Simulation summary

Calculations on orthorhombic Mg2H2GeO5 (#44) with MACE-MPA-0 (machine-learned potential) yield a V/N of 12.8 Å³ per atom.